Computed values

CuScSe2 (C2/m) was studied in DFT (r2SCAN), where its elastic constant C11 equals 115 GPa, its elastic constant C12 equals 50.6 GPa, its elastic constant C13 equals 34.2 GPa, its elastic constant C22 equals 129 GPa, its elastic constant C23 equals 26.9 GPa and its elastic constant C33 equals 96.4 GPa.
cubic Cd8Ag5 (I-43m) was studied in DFT (r2SCAN), where its elastic constant C11 equals 136 GPa, its elastic constant C12 equals 52.0 GPa and its elastic constant C44 equals 41.3 GPa.
Within r²SCAN+U+rVV10, CaCo4(TeO3)4Cl2 (C2/c) is found to have an elastic constant C11 of 48.3 GPa, an elastic constant C12 of 30.9 GPa, an elastic constant C13 of 28.5 GPa, an elastic constant C22 of 127 GPa, an elastic constant C23 of 28.4 GPa and an elastic constant C33 of 88.9 GPa.
orthorhombic GaCo2Ca2C (Immm) was studied in DFT (r2SCAN), where its elastic constant C44 equals 14.0 GPa, its elastic constant C55 equals 28.5 GPa and its elastic constant C66 equals 48.8 GPa.
monoclinic AuSe2 (P21/m) was studied in DFT (r2SCAN), where its elastic constant C11 equals 26.7 GPa, its elastic constant C12 equals 20.3 GPa, its elastic constant C13 equals 15.6 GPa, its elastic constant C22 equals 46.1 GPa, its elastic constant C23 equals 16.9 GPa and its elastic constant C33 equals 135 GPa.
Ni8Pt2Si (C2/m) was studied in DFT (r2SCAN), where its elastic constant C11 equals 346 GPa, its elastic constant C12 equals 195 GPa, its elastic constant C13 equals 131 GPa, its elastic constant C22 equals 302 GPa, its elastic constant C23 equals 201 GPa and its elastic constant C33 equals 359 GPa.
Within r²SCAN+rVV10, C20H30N8O8 (P-1) is found to have an elastic constant C24 of -1.5 GPa, an elastic constant C25 of 0.2 GPa, an elastic constant C26 of -4.5 GPa, an elastic constant C34 of -1.5 GPa, an elastic constant C35 of -1.2 GPa and an elastic constant C36 of 0.9 GPa.
tetragonal GaRhAg2 (P4/mmm) was studied in DFT (r2SCAN), where its elastic constant C11 equals 200 GPa, its elastic constant C12 equals 150 GPa, its elastic constant C13 equals 104 GPa, its elastic constant C33 equals 194 GPa, its elastic constant C44 equals 62.7 GPa and its elastic constant C66 equals 92.4 GPa.
Within DFT (r2SCAN), LaAgIn3 (I4mm) is found to have an elastic constant C11 of 94.5 GPa, an elastic constant C12 of 44.9 GPa, an elastic constant C13 of 52.4 GPa, an elastic constant C33 of 104 GPa, an elastic constant C44 of 32.7 GPa and an elastic constant C66 of 35.9 GPa.
orthorhombic AlPS4 (I222) was studied in r²SCAN+rVV10, where its elastic constant C11 equals 131 GPa, its elastic constant C12 equals 0.2 GPa, its elastic constant C13 equals 8.2 GPa, its elastic constant C22 equals 13.8 GPa, its elastic constant C23 equals 11.0 GPa and its elastic constant C33 equals 15.1 GPa.
Within r²SCAN+rVV10, triclinic C12H14N2O3S (P-1) is found to have an elastic constant C44 of 7.3 GPa, an elastic constant C55 of 5.2 GPa, an elastic constant C66 of 5.0 GPa, an elastic constant C14 of -0.1 GPa, an elastic constant C15 of 1.7 GPa and an elastic constant C16 of 0.4 GPa.
Within DFT (r2SCAN), monoclinic FeBaN3 (C2/m) is found to have an elastic constant C44 of 8.8 GPa, an elastic constant C55 of 16.9 GPa, an elastic constant C66 of 6.1 GPa, an elastic constant C15 of -2.7 GPa, an elastic constant C25 of 3.0 GPa and an elastic constant C35 of 10.4 GPa.